At the HSE06 on r2SCAN geometries level, a Ga atom (bonded to 4 O; 2.46 Å from the defect) at interstitial H (charge -1; as a hydroxyl; nearest metals Ga at 2.5 Å, Zn at 2.5 Å, In at 2.7 Å, Zn at 3.0 Å and In at 3.1 Å) in low-density amorphous structure of InGaZnO4 at 5.24 grams per cubic centimetre (remark: such values missed their lab check; a learned potential made the glass; it may ionize in a larger cell; metals trap two of the electrons, and in HSE06 such forms are almost never as stable as charge +1; includes a lasting rearrangement of the glass) shows a quadrupole coupling C_Q of ⁷¹Ga of -13.3 MHz.